First-principles data

HSE06 gives oxygen vacancy near the GeO₂/Ge(111) interface (a-GeO₂ side, 3.0 Å from interface 1, site with 2 Ge nearest neighbors) (remark: one site in one model; one charge is only metastable; not converged with the cell's size; this method missed its lab check; includes rebonding) a mass-weighted displacement ΔQ between the charge states (+2/0) of 27.6 amu^½ Å.
HSE06 gives Zn_Al near the a-Al₂O₃/a-In₃GaZn₂O₈ interface (a-Al₂O₃ side, 0.3 Å from interface 1, site with 4 O nearest neighbors) (remark: one site in one model; the glass itself may hold the carrier; involves a charge at which the stack's own anions bond to each other; this method missed its lab check; includes rebonding) a mass-weighted displacement ΔQ between the charge states (+1/0) of 6.0 amu^½ Å.
r2SCAN gives the Co–C complex (Coᵢ–C_Si) in elemental silicon-I (net spin moment: 2 μB for charge +1, 1 μB for charge 0) (remark: the pair isn't bound at some charges; one charge would lose its carrier to a band) a mass-weighted displacement ΔQ between the charge states (+1/0) of 1.98 amu^½ Å and a largest displacement of an atom between the charge states (+1/0) of 0.16 Å.
HSE06 predicts that the vacancy–C complex (Va_O–C_O) in sapphire (aluminium oxide) (total spin moment of 1 μB in the -1 charge state and 0 μB in the -2 charge state, with a metastable structure in the -2 charge state) has a mass-weighted displacement ΔQ between the charge states (-1/-2) of 2.10 amu^½ Å and a largest displacement of an atom between the charge states (-1/-2) of 0.28 Å.
DD-r²SCAN predicts that a Li dopant on a Be site in alpha-beryllia (net spin moment: 1 μB for charge 0, 0 μB for charge -1) has a mass-weighted displacement ΔQ between the charge states (0/-1) of 1.17 amu^½ Å and a largest displacement of an atom between the charge states (0/-1) of 0.26 Å.
HISS gives the H–Ge complex (Hᵢ–Ge_C) in diamond (carbon) (total spin moment of 1 μB in the 0 charge state and 0 μB in the -1 charge state, with a metastable structure in the 0 charge state) (remark: the pair isn't bound at some charges) a mass-weighted displacement ΔQ between the charge states (0/-1) of 0.45 amu^½ Å and a largest displacement of an atom between the charge states (0/-1) of 0.07 Å.
DD-r²SCAN gives the vacancy–Ca complex (Va_Ga–Ca_Ga) in wurtzite gallium(III) nitride (net spin moment: 2 μB for charge +2, 1 μB for charge +1) (remark: the same atoms are lower as another defect) a mass-weighted displacement ΔQ between the charge states (+2/+1) of 2.20 amu^½ Å and a largest displacement of an atom between the charge states (+2/+1) of 0.21 Å.
r2SCAN gives a La dopant on a Hf site in hafnium zirconate (space group #7) (net spin moment: 2 μB for charge +1, 1 μB for charge 0) (remark: the same atoms are lower as another defect) a mass-weighted displacement ΔQ between the charge states (+1/0) of 2.85 amu^½ Å and a largest displacement of an atom between the charge states (+1/0) of 0.20 Å.
HISS gives the C–B complex (C_Si–B_Si) in beta-trisilicon tetranitride (space group #176) (net spin moment: 0 μB for charge -1, 1 μB for charge -2) (remark: the pair isn't bound at some charges) a mass-weighted displacement ΔQ between the charge states (-1/-2) of 3.41 amu^½ Å and a largest displacement of an atom between the charge states (-1/-2) of 0.49 Å.
HSE06 gives the vacancy–Si complex (Va_In–Si_Ga) in monoclinic indium gallium zinc oxide (space group #10) (with cation order, In site, 6×O, ⟨d⟩ = 2.19 Å, m = 1 μB (q = +1), 2 μB (q = 0), metastable structures for q = +1 and q = 0) (remark: the same atoms are lower as another defect; may be a broken-symmetry spin state; one charge is never the lowest (negative U); depends on the cell's size) a mass-weighted displacement ΔQ between the charge states (+1/0) of 2.12 amu^½ Å and a largest displacement of an atom between the charge states (+1/0) of 0.12 Å.
r2SCAN predicts that the vacancy–Ge complex (Va_O–Ge_Si) in alpha-quartz silicon dioxide (net spin moment: 0 μB for charge 0, 1 μB for charge -1) (remark: the same atoms are lower as another defect) has a mass-weighted displacement ΔQ between the charge states (0/-1) of 5.92 amu^½ Å and a largest displacement of an atom between the charge states (0/-1) of 0.50 Å.
HISS gives the vacancy–Zn complex (Va_N–Zn_Al) in wurtzite aluminium nitride (net spin moment: 1 μB for charge +1, 0 μB for charge 0) a mass-weighted displacement ΔQ between the charge states (+1/0) of 2.95 amu^½ Å and a largest displacement of an atom between the charge states (+1/0) of 0.35 Å.
r2SCAN gives the O–N complex (Oᵢ–N_Ge) in alpha-germanium (net spin moment: 1 μB for charge 0, 0 μB for charge -1) a mass-weighted displacement ΔQ between the charge states (0/-1) of 3.60 amu^½ Å and a largest displacement of an atom between the charge states (0/-1) of 0.37 Å.
HSE06 gives oxygen interstitial close to the amorphous HfO₂/amorphous SiO₂ interface (3.4 Å deep in the amorphous HfO₂ measured from interface #2, number of bonds: 2 to O for charge +2 e, 4 to Hf for charge -2 e) (remark: one site in one model; a metastable level; not converged with the cell's size; its depth differs with its charge; this method missed its lab check; includes rebonding) a mass-weighted displacement ΔQ between the charge states (+2/+1) of 16.1 amu^½ Å.
HSE06 gives interstitial O near the interfaces of the Si(001)/SiO₂/ZrO₂ stack (0.2 Å into the amorphous SiO2 from interface 3, the second interface of SiO2 with ZrO2, bonded to 1 O + 2 Zr at charge 0, bonded to 2 Zr at charge -2) (remark: one site in one model; one charge is only metastable; the defect moves or rebonds away from this site; not converged with the cell's size; its depth differs with its charge; this method missed its lab check; includes rebonding) a mass-weighted displacement ΔQ between the charge states (0/-2) of 16.5 amu^½ Å.
HSE06 gives interstitial H in periclase (magnesia) (net spin moment: 0 μB for charge +1, 1 μB for charge 0) (remark: one charge is never the lowest (negative U)) a mass-weighted displacement ΔQ between the charge states (+1/0) of 2.28 amu^½ Å and a largest displacement of an atom between the charge states (+1/0) of 0.86 Å.
HISS gives a Mn dopant on a Ti site in antiferrodistortive strontium titanium oxide (net spin moment: 4 μB for charge -1, 5 μB for charge -2) (remark: depends on the cell's size; may include a distortion of the host itself) a mass-weighted displacement ΔQ between the charge states (-1/-2) of 3.26 amu^½ Å and a largest displacement of an atom between the charge states (-1/-2) of 0.22 Å.
HISS gives a Fe dopant on a Zr site in monoclinic zirconium oxide (net spin moment: 6 μB for charge +2, 5 μB for charge +1) a mass-weighted displacement ΔQ between the charge states (+2/+1) of 2.58 amu^½ Å and a largest displacement of an atom between the charge states (+2/+1) of 0.14 Å.
HSE06 predicts that interstitial H near the interface of Hf0.5Zr0.5O2/SiO2 on Si(001) (0.7 Å into the amorphous SiO2 from interface 2, the first interface of SiO2 with Hf0.5Zr0.5O2, bonded to 1 O at charge +1, bonded to 1 Hf + 1 Zr at charge -1) (remark: one site in one model; one charge is only metastable; the H stays a proton, with its electrons on the stack's own atoms; its depth differs with its charge; this method missed its lab check; includes rebonding) has a mass-weighted displacement ΔQ between the charge states (0/-1) of 9.8 amu^½ Å.
HSE06 gives a P vacancy near the interface of Al2O3 on In-terminated InP(001) (4.9 Å into the InP from interface 2, the lower cation-terminated (001) face of InP against Al2O3, at a site bonded to 4 In) (remark: one site in one model; this method missed its lab check; includes rebonding) a mass-weighted displacement ΔQ between the charge states (+3/+1) of 16.2 amu^½ Å.
HSE06 gives oxygen vacancy near the HfO₂/GaN(0001) interface (a-HfO₂/GaN(0001) Ga-face, interface 1, 3.3 Å into the a-HfO₂, site bonded to 4 Hf) (remark: one site in one model; one charge is only metastable; the glass itself may hold the carrier; the defect moves or rebonds away from this site; not converged with the cell's size; a lower structure may be missing; this method missed its lab check; includes rebonding) a mass-weighted displacement ΔQ between the charge states (+2/-2) of 29.8 amu^½ Å.
r2SCAN predicts that Hg on Ge's site in rutile GeO2 (space group P42/mnm) (net spin 1 μB at charge -1 and 0 μB at charge -2) has a mass-weighted displacement ΔQ between the charge states (-1/-2) of 1.08 amu^½ Å and a largest displacement of an atom between the charge states (-1/-2) of 0.09 Å.
HSE06 gives the Mg–B complex (Mg_Si–B_C) in 4H-carborundum (on the quasi-cubic site of C and the quasi-cubic site of Si, net spin 1 μB at charge -2 and 0 μB at charge -3) (remark: the pair isn't bound at some charges) a mass-weighted displacement ΔQ between the charge states (-2/-3) of 0.71 amu^½ Å and a largest displacement of an atom between the charge states (-2/-3) of 0.05 Å.